1. monoclinic SrCa3Ir (space group #12): r2SCAN Sr 4d PDOS at EF (states/eV/Sr atom) 0.59, Ca 3d PDOS at EF (states/eV/Ca atom) 0.34, Ir 5d PDOS at EF (states/eV/Ir atom) 0.19
2. rhombohedral Hf2SbAs (space group #160): r2SCAN density of states at the Fermi level with spin-orbit coupling 0.05 per eV per atom
3. tetragonal K2AgNpO6 (space group #139): HSE06 (remark: Its Ag is formally divalent, but has no moment here. Opposed spins weren't tried, and may lie lower and have a far wider gap, so this state and its values may be false) calculated band gap 2.0 eV
4. rhombohedral La4Y3MgTe8 (space group #166): r²SCAN+rVV10 absorption cross section per particle volume (C_abs/V) for a small sphere immersed in water, 400 to 700 nm 17 μm²/μm³, absorption cross section per particle volume (C_abs/V) for a small sphere immersed in water, 700 to 1350 nm 22 μm²/μm³
5. Fr2Li2CoO4 (space group P-1): r²SCAN+U energy separation to the next valence band of the same spin 0.04 eV
6. triclinic CsMn(CO3)2 (space group #2): r²SCAN with spin–orbit coupling MAE/V 0.74 MJ/m³, E_MCA 0.65 meV per magnetic atom
7. tetragonal LaNiPdSnSb (space group #129): r2SCAN density of states at the Fermi level with spin-orbit coupling 0.42 per eV per atom
8. C5H6ClNO5 (space group P-1): r²SCAN+rVV10 conduction-band effective mass 3.30 m0
9. orthorhombic BaMgH3F (space group #63): HSE06 calculated smallest valence-to-conduction band separation at the same k-point 3.21 eV, calculated band-gap energy (incl. SOC) 2.70 eV
10. monoclinic Li2P3 (space group #12): r2SCAN conduction-band effective mass 0.36 m0
11. trigonal Ca2Ga2Se2S3 (space group #164): r²SCAN+rVV10 elastic constant C11 90.1 GPa, elastic constant C12 32.6 GPa, elastic constant C13 17.5 GPa, elastic constant C33 54.2 GPa, elastic constant C44 14.5 GPa, elastic constant C14 -0.8 GPa
12. monoclinic KTl2USe4 (space group #10): r²SCAN+rVV10 ΔHf -1.0 eV atom⁻¹